Computed values

When the gas-phase abstraction Rh(MeCp)(chd) + CH3 → Rh(cyclo[C(CH2)CHCHCHCH])(chd) + CH4 (chd: 1,3-cyclohexadiene) is calculated with ωB97M-V//ωB97X-D3(BJ) (remark: this method missed its lab check on transition metals' reaction enthalpies), the enthalpy of reaction at 298 K is -54.7 kJ mol⁻¹, the reaction Gibbs free energy (T = 100 °C, p = 1 bar) is -52.1 kJ mol⁻¹, the reaction Gibbs free energy (T = 200 °C, p = 1 bar) is -51.2 kJ mol⁻¹, the reaction Gibbs free energy (T = 300 °C, p = 1 bar) is -50.3 kJ mol⁻¹ and the reaction Gibbs free energy (T = 400 °C, p = 1 bar) is -49.3 kJ mol⁻¹. When c-CeO₂(100) (fluorite, Fm-3m, free-standing slab, 6 cation layers) (bare slab subjected to a biaxial strain of +2%) is calculated with r2SCAN+rVV10 (remark: not checked against measurements), the mean nearest-neighbor cation–anion distance in cation layer 1 from the surface (two-face average) is 2.251 angstrom, the mean nearest-neighbor cation–anion distance in cation layer 2 from the surface (two-face average) is 2.355 angstrom and the mean nearest-neighbor cation–anion distance in cation layer 3 from the surface (two-face average) is 2.366 angstrom. We ran LC-ωPBE-D3(BJ)/SMD//B3LYP-D4 on the aqueous reaction of two HF cleaving the Si-C bond of the SiC-or-SiCO cluster model Si(OH)₂F-CH₂SiH₃ (with 3 extra water molecules treated explicitly, 1 mol L⁻¹ preassembled etchant, via an associative pathway) (remark: this method missed its lab check) and found that its ΔG of the product complex vs. separated reactants (25 °C) is -68.9 kJ mol⁻¹. We ran binary-encounter-Bethe (BEB) theory on G0W0 levels//ωB97X-D3(BJ) on gaseous Si(tBu)F2 (name: (tert-butyl)difluorosilicon) (remark: not checked against measurements) and found that its electron-impact total ionization cross section (TICS) at 70 eV is 16.1 Å², its electron-impact total ionization cross section (TICS) at 100 eV is 16.0 Å², its electron-impact total ionization cross section (TICS) at 200 eV is 13.1 Å², its electron-impact total ionization cross section (TICS) at 500 eV is 7.87 Å² and its electron-impact total ionization cross section (TICS) at 1000 eV is 4.82 Å². When an O atom (bonded to 1 Ga and 2 Zn; 3.80 Å from the defect) at interstitial H (charge -1; as a hydroxyl; nearest metals Zn at 2.2 Å, Zn at 2.4 Å, Ga at 2.5 Å, Ga at 3.0 Å and Ga at 3.0 Å) in a-Ga-Zn-O (cation ratio Ga:Zn = 1:1) is calculated with HSE06 on r2SCAN geometries (remark: such values missed their lab check; a learned potential made the glass; metals trap two of the electrons; includes a lasting rearrangement of the glass), the C_Q(¹⁷O) is 5.65 MHz. When a platinum adatom on aluminum (110) is calculated with r2SCAN+rVV10 (remark: the adatom is metastable, as it's lower once it enters or rearranges the surface), the energy change on exchange with a surface atom is -0.333 eV. We ran r²SCAN on an O atom (bonded to 2 In and 2 Ga; 3.35 Å from the defect) at an O vacancy with one H 2.2 Å away (charge -1; as H on metal; the missing O was bonded to 2 In and 1 Ga; the metals nearest to the vacant site are In at 1.4 Å, In at 1.9 Å, Ga at 2.9 Å, Zn at 3.0 Å and Ga at 3.1 Å) in low-density non-crystalline InGaZnO₄ (mass density 5.53 g/cm³) (remark: not checked against measurements; a learned potential made the glass; it may ionize in a larger cell; metals trap two of the electrons, and in HSE06 such forms are almost never as stable as charge +1; without the cell's charged background, about 0.2 eV higher per unit of positive charge; with the core hole its sign may differ) and found that its ΔE_B(O 1s, initial state) with respect to the pristine-film O average is -0.20 eV and its initial-state chemical shift of the O 1s XPS binding energy from the same atom's defect-free value is -0.32 eV. We ran HSE06 on AsGaIn≡As• near Al₂O₃ on As-terminated In₀.₅Ga₀.₅As(001) (1.3 Å into the In0.5Ga0.5As from interface 1, the upper As-terminated (001) face of In0.5Ga0.5As against Al2O3, total charge -1, reaction: As-H → bare As + H in a nearby bond) (remark: one path at one site in one model; the bonds that change differ from those named; an end point may not be fully relaxed; may include a change elsewhere in the stack; more than one step, with one saddle converged; not checked against measurements) and found that its energy of the transition state relative to the neutral passivated site alone and an electron at the conduction edge of In0.5Ga0.5As is 1.37 eV.